First-principles data

- clean Ir(111), C atom (in C6H5CoO; bonded to O and Co, and to Ir of the surface) of the adsorbed product of the step CoCp(CO)2 → Co(C5H5)(CO)* + CO*, adsorbed at an areal density of 0.98/nm²: RPBE ΔSCF on r2SCAN+rVV10 geometries (remark: not checked against measurements; the product may have lower forms) C 1s binding energy plus the adsorbate-free surface's work function, minus the 1s binding energy of C bonded to O and Co in gas-phase CoCp(CO)2 -1.64 eV
- an isolated pair of neutral Na and Pt atoms, lowest electronic state found, relative to the separate atoms: scalar-relativistic MP2 (remark: not checked against measurements; lacks spin-orbit coupling, which matters here) two-body interaction energy at 1.5 Å separation 9.271 eV, two-body interaction energy at 1.6 Å separation 5.475 eV, two-body interaction energy at 1.8 Å separation 1.414 eV, two-body interaction energy at 2 Å separation -0.712 eV, two-body interaction energy at 2.2 Å separation -1.880 eV
- Pt-site Rh in free-standing 1T-PtSe2 single layer: r2SCAN+rVV10 q at EF = E_VBM + Eg/2 -1 e
- NF3/a-Al2O3 (7.2 F nm⁻²), coverage 0.90 per nm², reacted: split into NO (with O from the surface, unbound) and 3 × F (on Al), 3 F-N bonds opened: ωB97M-V//r2SCAN+rVV10 (remark: not checked against measurements; one small patch, and a learned potential made the glass; the surface is metastable, as it has a lower form; other products may be lower) reactive adsorption energy from the gas (negative if exothermic) -4.83 eV
- SiH(C2H4) + H channel of gas-phase SiH2(C2H4) dissociation: PBE0-D3(BJ)//ωB97X-D3(BJ) (remark: not checked against measurements) energy required to break the bond at T = 0 K 3.72 eV
- a-InGaZnO (In:Ga:Zn = 2:1:1), O atom (bonded to 4 In; 3.43 Å from the defect) at an O vacancy holding one H (charge +1; as H on metal; the missing O was bonded to 3 In and 1 Ga; nearest metals In at 2.0 Å, Ga at 2.0 Å, In at 2.7 Å, In at 3.3 Å and Ga at 3.6 Å): HSE06 on r2SCAN geometries (remark: such values missed their lab check; a learned potential made the glass) C_Q (e²qQ/h) of ¹⁷O 3.96 MHz
- free-standing (0001) film of 5 cation layers cut from layered hexagonal (P63/mmc) AlN, pristine surface, indexed using lattice parameters 3.3, 3.3 and 4.1 Å: r2SCAN+rVV10 (remark: the same calculation in HSE06 missed its lab check; the k-mesh can miss a band edge) depth of the bulk valence band maximum below the average of the two surface vacuum levels 5.02 eV
- bixbyite In2O3 (space group Ia-3), Sc on In's site, charge +1, spin 1/2, on the In site with 6 O at a mean 2.19 Å, about C1 symmetry, nucleus: O with 4 In at 2.12 to 2.30 Å, 2.74 Å from the atom with the most spin: hybrid DFT (HSE06) net p-electron spin within the atom's projector augmented-wave sphere 0.087 electrons
- the gas-phase dissociative electron attachment e⁻ + 1,3-C4F6 → C2F3⁻ + C2F3, parent molecule: hexafluoro-1,3-butadiene: r2SCAN-D4//ωB97X-D3(BJ) (remark: not checked against measurements) minimum energy thermochemically required for the reaction at 0 K 3.05 eV
- Br⁻ formation from gaseous TaO2Br by electron-induced ion-pair dissociation, leaving TaO2⁺: CCSD(T)//ωB97X-D3(BJ) (remark: not checked against measurements) minimum energy thermochemically required for the reaction at 0 K 9.20 eV
- OsOCl2 + O channel of gas-phase OsO2Cl2 dissociation: ωB97M-V//ωB97X-D3(BJ) (remark: not checked against measurements) energy required to break the bond at T = 0 K 4.48 eV
- amorphous In-Ga oxide (In:Ga = 1:1), In atom (neighbours O at 2.03, 2.07, 2.09, 2.16 and 2.25 Å; nearest metal In at 3.15 Å; 2.83 Å from the defect) at interstitial H (charge +1; as a hydroxyl; nearest metals In at 2.6 Å, Ga at 2.8 Å, In at 2.8 Å, Ga at 3.0 Å and Ga at 3.0 Å): DFT (r2SCAN) (remark: such values missed their lab check, which had only other elements; a learned potential made the glass) ¹¹⁵In NMR quadrupolar coupling parameter C_Q 342 MHz, ηQ 0.73
- Hf3Ni4Ge4 (space group Immm), r²SCAN geometry, a < b < c setting: r2SCAN+SOC product of bulk resistivity and electron mean free path for current along a, with constant mean free path 27.6 ×10⁻¹⁶ Ω m², ρ₀λ product along b (constant mean free path approximation) 38.9 ×10⁻¹⁶ Ω m², ρ₀λ product along c (constant mean free path approximation) 57.3 ×10⁻¹⁶ Ω m², product of bulk resistivity and electron mean free path ρ0λ (constant λ, conductivity averaged over directions) 37.8 ×10⁻¹⁶ Ω m²
- SiCl3F(ads) → SiCl3(ads) + F(ads) on CoSi(100) with mixed Co/Si termination: harmonic transition-state theory on rev-vdW-DF2 (remark: this method missed its lab check on barriers; DFT didn't follow the whole path) log10 of the forward rate constant in s⁻¹ at 200 °C 8.8, log10 of the forward rate constant in s⁻¹ at 300 °C 9.5, log10 of the forward rate constant in s⁻¹ at 400 °C 9.9, log10 of the reverse reaction rate per site in s⁻¹ at unit coverages and 300 °C 2.7, log10 γ at 300 °C, γ = reaction probability per gas-surface collision -2.2
- dehydrated a-SiO2 (1.4 free OH nm⁻², strained and exposed Si), reaction O-H* + PH3 → O-PH2* + H2, cell footprint 1.45 nm², gas pressure set to 10 Pa: transition-state theory on rev-vdW-DF2//r2SCAN+rVV10 (remark: this method missed its lab check on sticking probabilities; one patch of a glass that a learned potential made; other bonds change too; the slab has a lower form; with estimated vibrations) log10(net TOF / s⁻¹) at 150 °C, without competing reactions -29.4, log10(net TOF / s⁻¹) at 250 °C, without competing reactions -23.7, log10(net TOF / s⁻¹) at 350 °C, without competing reactions -19.9, log10(net TOF / s⁻¹) at 450 °C, without competing reactions -17.1
- gas-phase reaction SiCl4 + HF → SiFCl3 + HCl: PBE0-D3(BJ) (remark: not checked against measurements; the barrier from the reactants' complex may be much higher) one-step activation enthalpy at 298 K relative to the separated reactants 116.2 kJ mol⁻¹, entropic term ΔS‡ of the one-step barrier at 298 K and 1 bar, measured from separated reactants -124 J/(mol K)
- gas-phase reaction V(tBu)Cl3 → VCl3 + tBu: r2SCAN-D4//PBE0-D3(BJ) bond-breaking enthalpy at 298 K 166.7 kJ mol⁻¹
- 4H-SiC (space group P63mc), Fe on Si's site, 4H polytype, charge +1, spin 3/2, on the hexagonal site of Si, about C3v symmetry: r2SCAN on HSE06 geometries (remark: the ground state is unsure) spin population summed over all C atoms -0.14 electrons, spin population summed over all Fe atoms 2.91 electrons, spin population summed over all Si atoms 0.23 electrons
- Al (space group Fm-3m), under a constant hydrostatic tension of 2 GPa, in tension along [111], other stresses relaxed, stress and strain counted from the hydrostatic state: DFT (r2SCAN) (remark: not checked against measurements; in r2SCAN an instability sets in before the peak) ideal tensile strength (first maximum of the true stress) 10.5 GPa, engineering strain at the peak of the tensile stress–strain curve 22.5 %
- amorphous InGaZnO4 of low density (5.53 g/cm³), Ga atom (bonded to 4 O; 3.32 Å from the defect) at interstitial H (charge +1; as a hydroxyl; nearest metals Ga at 2.5 Å, In at 2.7 Å, In at 2.7 Å, In at 2.8 Å and Zn at 3.1 Å): LAK on r2SCAN geometries (remark: such values missed their lab check; a learned potential made the glass; the sign means little, as η is near 1) ⁷¹Ga QCC (C_Q) 16.4 MHz
- amorphous In-Ga-Zn oxide (In:Ga:Zn = 5:1:3), O atom (bonded to 1 In and 3 Zn; 3.05 Å from the defect) at an O vacancy holding one H (charge -1; as H on metal; the missing O was bonded to 2 In, 1 Ga and 1 Zn; nearest metals Ga at 2.0 Å, In at 2.2 Å, In at 2.2 Å, Zn at 2.3 Å and In at 3.4 Å): DFT (r2SCAN) (remark: such values missed their lab check; a learned potential made the glass; it may ionize in a larger cell; metals trap two of the electrons, and in HSE06 such forms are almost never as stable as charge +1) C_Q (e²qQ/h) of ¹⁷O 5.51 MHz, ηQ 0.60
- Zr5Sb3P (space group P63/mcm), r2SCAN structure: HSE06 + Boltzmann transport with a constant relaxation time (remark: the same calculation in r2SCAN missed its lab check on Hall coefficients for a constant mean free path) ordinary RH at 295 K (H ∥ a, low-field limit, negative if electron-like) -4.30 ×10⁻¹⁰ m³/C, normal Hall coefficient at 295 K in a weak magnetic field parallel to c (negative for n-type conduction) -13.1 ×10⁻¹⁰ m³/C, ordinary ⟨RH⟩ (295 K, B → 0, orientation average) -7.24 ×10⁻¹⁰ m³/C
- a-InGaZnO (In:Ga:Zn = 1:1:4), O atom (of a hydroxyl; neighbours Zn at 1.98 Å (which has 4 O), In at 2.06 Å (5 O); H at 0.985 Å; 0.99 Å from the defect) at interstitial H (charge +1; as a hydroxyl; nearest metals Zn at 2.3 Å, Ga at 2.5 Å, Zn at 2.5 Å, In at 2.6 Å and Zn at 2.9 Å), broadening of 1 eV, energy axis shifted so the ZnO peak matches experiment: r2SCAN with half a core hole (remark: such values missed their lab check; a learned potential made the glass; includes a lasting rearrangement of the glass) O K-edge onset energy (σ = 0.25 Mb) 532.80 eV, O K-edge XAS intensity-weighted average energy (IWAE, 528–548 eV) 540.06 eV, position of the 1st of 2 absorption peaks at the O K edge 535.2 eV, energy of the 2nd of 2 peaks in the O K-edge XANES 540.4 eV
- reaction of HCl with GeF(OH)2(OSiH3) in water to give SiH3(OH) and GeFCl(OH)2, 1 M in pure H2O, no dissociation, no explicit solvent waters: DLPNO-CCSD(T)/CBS//B3LYP-D4 plus ωB97M-V/SMD solvation (remark: checked against only a few measurements) ΔrG(25 °C) -21.5 kJ mol⁻¹
- the reaction Mo((CH3)3CN)2* → Mo(CH3C(CH2)(CH3)N)((CH3)3CN)* + H* on Mo(110): harmonic transition-state theory on rev-vdW-DF2 (remark: this method missed its lab check on barriers; a ligand is bound by another atom than usual) log10 of the forward rate constant in s⁻¹ at 200 °C 7.2, log10 of the forward rate constant in s⁻¹ at 300 °C 8.1, log10 of the forward rate constant in s⁻¹ at 400 °C 8.8, log10 of the reverse reaction rate per site in s⁻¹ at unit coverages and 300 °C 1.4
- isolated neutral V–La atom pair, lowest-energy electronic solution found, vs. two non-interacting atoms: scalar-relativistic PBE0 (remark: not checked against measurements) two-body interaction energy at 0.3 Å separation 8100.4 eV, two-body interaction energy at 0.35 Å separation 5469.4 eV, two-body interaction energy at 0.4 Å separation 3854.8 eV, two-body interaction energy at 0.45 Å separation 2773.6 eV, two-body interaction energy at 0.5 Å separation 1992.7 eV, two-body interaction energy at 0.6 Å separation 1070.7 eV
- amorphous In-Ga oxide (In:Ga = 1:5), O atom (bonded to 3 Ga; 1.87 Å from the defect) at an O vacancy holding one H (charge -1; as H on metal; the missing O was bonded to 3 Ga; nearest metals Ga at 1.6 Å, In at 1.8 Å, Ga at 2.1 Å, Ga at 3.1 Å and Ga at 3.4 Å): HSE06 on r2SCAN geometries (remark: such values missed their lab check; a learned potential made the glass; metals trap two of the electrons, and in HSE06 such forms are almost never as stable as charge +1) C_Q (e²qQ/h) of ¹⁷O 5.92 MHz
- the reactant complex of the gas-phase reaction Ru(C6H6) + Si(NH2)4 → RuH(NHSi(NH2)3)(C6H6), triplet; second reactant: a molecular model of an amino group; surface modeled: silicon nitride: ωB97X-D3(BJ) net Hirshfeld charge on the first reactant moiety -0.11 e, excess of spin-up over spin-down electrons on the first reactant's atoms 1.92
- isolated neutral Co–Sn atom pair, lowest electronic state found, head-on collision, vs. center-of-mass energy: scalar-relativistic PBE0 (remark: not checked against measurements) minimum internuclear distance at a collision energy of 1000 eV 0.616 Å, minimum internuclear distance at a collision energy of 3000 eV 0.4434 Å
- the gas-phase dissociative electron attachment e⁻ + RuMeCl2 → RuCl2⁻ + CH3: r2SCAN-D4//ωB97X-D3(BJ) (remark: not checked against measurements) minimum energy thermochemically required for the reaction at 0 K -0.52 eV
- clean Cu(111), reaction HfCl4 → HfCl3* + Cl* at a full inhibitor layer of hexanethiol (bound by HexSH → C6H13S* + ½ H2; 6.1 per nm²), cell footprint 1.48 nm², gas pressure set to 10 Pa: transition-state theory on r2SCAN+rVV10 (remark: not checked against measurements; an inhibitor lifts off the surface, over an unknown barrier; from a constrained structure, not a true saddle; includes a rearrangement of the surface; the inhibitors move aside, over an unknown barrier; the top may be a constrained point on the way into the layer; with estimated vibrations) Arrhenius activation energy referenced to the adsorbed state at 250 °C 1.87 eV, base-10 logarithm of the Arrhenius A factor for reaction from the adsorbed precursor state in s⁻¹ at 250 °C 12.7, lg(k/s⁻¹) for the reaction starting from the adsorbed state, 250 °C -5.2, log10 of the forward rate per site in s⁻¹ at 250 °C, ignoring the reverse reaction -15.8
- one Ge atom filling a monovacancy 3.7 Å beneath the Rh(100) surface: rev-vdW-DF2 vertical offset of Ge above the highest atoms of the clean substrate -3.75 Å, off-center displacement of Ge 0.01 Å, distance between Ge and the closest Rh atom 2.69 Å, q_Bader(Ge) 0.46 e, greatest distance moved by a host atom 0.02 Å